Computed values

We ran LDA on Vac_Cu× in MoSi2-type Hf2Cu (space group I4/mmm, No. 139) (27-atom supercell) and found that its N(E) within ~0.4 eV of EF is 0.571 states/eV per atom.

When ordered NiGe0.5Si0.5 (space group Pmc2_1, No. 26) is calculated with PBEsol, the lattice parameter a is 3.387 angstrom, the b-axis length is 5.641 angstrom, the c is 5.223 angstrom, the ρ is 7.258 g cm⁻³, the average nearest-neighbor distance is 2.292 angstrom and the min. internuclear distance is 2.268 angstrom.

We ran r²SCAN on the (001) MoFe2B4 surface (space group Immm, No. 71) (6.3 Å thick layer) (remark: doubtful) and found that its WF is 4.32 eV.

We ran MACE-MPA-0 (machine-learned potential) on As_Si (next to 5 Si and 5 W) in W3GeSi5 (space group Imm2, No. 44) (substitution level 1/15) and found that its energy of substitution is 1.36 eV.

We ran r²SCAN on a neutral O vacancy in HfO2 (space group P42/nmc) (24-atom cell) and found that its average nearest-neighbor outward relaxation at the defect site is -0.041 angstrom and its maximum host-atom displacement is 0.075 angstrom.

We ran LDA on ordered Ta0.5Nb1.5VC3 (space group C2/m, No. 12) and found that its N(E) within ~0.4 eV of EF is 0.425 states/eV per atom.

When Ga3P2As (space group Cm, No. 8) is calculated with r²SCAN+D4, the calculated largest energy gap near the Fermi level is 1.728 eV and the calculated HOMO-LUMO gap is 1.728 eV.

When Hg3Zn3Te2SSe3 (space group P31m, No. 157) is calculated with Stillinger-Weber (force field), the Voigt–Reuss–Hill shear modulus is 23.19 GPa, the Young's modulus (Voigt–Reuss–Hill average) is 61.91 GPa, the highest Gamma-point phonon wavenumber of the calculated cell is 397.6 cm⁻¹, the HgZnSSe–HgZnTeSe mixing energy (P3m1 endmembers as reference) is -0.279 meV/atom, the Poisson's ratio (Hill) is 0.335 and the polycrystalline longitudinal sound velocity is 3.674 km/s.

We ran PBEsol on ordered In0.5Ga0.25Al0.25As0.25P0.75 (space group Cm, No. 8) and found that its bulk modulus B0 is 72 GPa.

When a (001)-oriented slab of TiCu (~12 Å thick, outermost Ti replaced by W) is calculated with PBEsol, the N(E) within ~0.2 eV of EF is 0.929 states/eV per atom.

When a sheet of MgSn2GeO4 (space group Pm) (1 layer) is calculated with rVV10, the orientationally averaged effective hole mass (harmonic average) is 4.031 m₀.

We ran SevenNet-l3i5 (machine-learned potential) on Vac_O× (site 5 of 6) in Mg5ZnO6 (space group Amm2, No. 38) (48-atom supercell, elemental reference states) and found that its defect formation enthalpy ΔHf is 5.59 eV.